Computed values

Task: estimate the r2SCANh result for CdGa18P18S in R3.
Answer: high-frequency dielectric constant 8.77, frequency of the softest optical mode at the Brillouin-zone center 73 cm-1 and frequency of the highest optical mode at the Γ point (LO–TO splitting included) 406 cm-1

Task: estimate the r2SCAN+U result for Li5Cu3Ti3GeO12 in P-1.
Answer: high-frequency dielectric constant 5.00, frequency of the softest optical mode at the Brillouin-zone center 70 cm-1, frequency of the highest optical mode at the Γ point (LO–TO splitting included) 787 cm-1, static birefringence 1.77 and wavenumber of the lowest infrared-active vibration 109 cm-1